DFT results

r2SCAN+rVV10 predicts that the reaction C=C + HCl → C(Cl)-CH of one molecule with one C=C bond in hydrogenated amorphous carbon with 36 atomic percent hydrogen (simulated as C₉₆H₅₄) (at one 1.37 Å bond picked for a low product, with the attacked C bonded to 1 H and 2 C, and the double bond's other C to 3 C at angles of 108° and 127° to the bond, in the product) (remark: the glass is a bond-switching model) has a distance from the attacked C to the double bond's other C of 1.62 Å, a distance of the molecule's chlorine atom from the attacked carbon atom of 1.82 Å, an interatomic distance between the reacting molecule's Cl and the migrating H of 3.46 Å and a distance from the double bond's other C to the transferred H of 1.06 Å.